We ran PBE0-D3(BJ)//ωB97X-D3(BJ) on the product complex of the gas-phase ligand exchange Cu(acac)2 + AlCl3 → Cu(acac)Cl + Al(acac)Cl2 (doublet; acac: acetylacetonate) (remark: not checked against measurements) and found that its enthalpy minus the summed enthalpies of the isolated reactants, all at 298 K is -176.6 kJ/mol.